Within LAK, Hf2N2O (space group C2/m) is found to have a theoretical E_g^dir of 2.904 eV. Within ωB97X, triclinic C10H7Sb3 (space group P-1, No. 2) is found to have a theoretical E_g^dir of 5.488 eV. tetragonal LaSc3Co4Ge2Si2 (space group I4mm, No. 107) (-2% (001) biaxial strain) was studied in HSE06 hybrid DFT (remark: doubtful: the gap is so narrow that the bands may be crossed or inverted), where its theoretical E_g^dir equals 0.291 eV. Within r2SCAN+D3(BJ), monoclinic titanium tin sulfide Ti4SnS10 (space group C2/m, No. 12) (+3.6% (001) biaxial strain, out-of-plane dimension fixed) is found to have a theoretical E_g^dir of 0.686 eV. CsKZnPb (space group Ama2) was studied in HSE06 hybrid DFT, where its theoretical E_g^dir equals 0.708 eV. Within DFT (PBEsol), tetragonal Ga7N2P5 (space group I-4m2, No. 119) is found to have a theoretical E_g^dir of 0.369 eV. Within DFT (PBEsol), tetragonal Tl2VSCl5 (space group I4mm, No. 107) is found to have a theoretical E_g^dir of 0.704 eV. Within revTPSS, rhombohedral magnesium mercury selenide MgHgSe2 (space group R3m, No. 160) is found to have a theoretical E_g^dir of 0.400 eV. Within r2SCANh, monoclinic K4Pt2Te3Se (space group Cm, No. 8) (-0.8% (100) biaxial strain) is found to have a theoretical E_g^dir of 2.012 eV. Within DFT (PBEsol), Cs2Zn2AsP (space group P-6m2) is found to have a theoretical E_g^dir of 0.469 eV. Within HSE06 hybrid DFT, monoclinic hafnium aluminum fluoride HfAl2F8 (space group C2/m, No. 12) (+2% (010) biaxial strain) is found to have a theoretical E_g^dir of 4.037 eV, a hole effective mass (harmonic mean over directions) of 1.959 mₑ, an energy relative to the unstrained structure of 4.404 meV per atom and a half-trace of the in-plane stress tensor (compression negative) of 2.915 GPa. Within HSE06 hybrid DFT, monoclinic Pb2Sn2MgCdS6 (space group C2, No. 5) (in the Pb2Sn2MgCdSe6 lattice) (remark: doubtful: a control may not isolate what it is meant to, or may not be quite as described) is found to have a theoretical E_g^dir of 1.545 eV. rhombohedral Li4NCl (space group R-3m, No. 166) (+1.5% (10-10) biaxial strain) was studied in WC, where its theoretical E_g^dir equals 1.653 eV. orthorhombic rubidium potassium iodide RbK3I4 (space group Cmmm, No. 65) (in the RbTl3I4 lattice) was studied in evGW@r2SCAN, where its theoretical E_g^dir equals 6.997 eV. trigonal GaAlPAs (space group P3m1, No. 156) was studied in GW (G₀W₀@PBE), where its theoretical E_g^dir equals 1.743 eV. trigonal rubidium thallium zinc antimonide RbTlZn2Sb2 (space group P-3m1, No. 164) was studied in HSE06 hybrid DFT, where its theoretical E_g^dir equals 0.909 eV.